DFT results

When Pd6GaAl5 (space group #71) is calculated with r²SCAN, the interband ε2 at 3 eV is 7.7 and the interband ε2 at 5 eV is 5.2. When YNbSi (space group #129) is calculated with r²SCAN, the interband ε2 at 3 eV is 17 and the interband ε2 at 5 eV is 7.6.